{"formula": "α-aluminum oxide", "sg": "R-3c, No. 167", "case": "iridium interstitial, net charge -1 e", "xc": "DFT (r2SCAN)", "Bader charge of Al (one atom 3.6 Å from the defect's centre) [e]": 2.50}
{"formula": "2H-aluminum nitride", "case": "silicon–nitrogen defect pair (Si_Al–N_i), net charge 0 e", "xc": "DFT (r2SCAN)", "Bader charge of Al (one atom 2.8 Å from the defect's centre) [e]": 2.42, "Bader charge of Al (mean over 2 atoms 3.1 Å from the defect's centre) [e]": 2.40, "Bader charge of Al (mean over 3 atoms 3.2 Å from the defect's centre) [e]": 2.40, "Bader charge of N (mean over 2 atoms 3.2 Å from the defect's centre) [e]": -2.39, "Bader charge of Al (mean over 2 atoms 3.7 Å from the defect's centre) [e]": 2.40, "Bader charge of N (one atom 4.4 Å from the defect's centre) [e]": -2.39}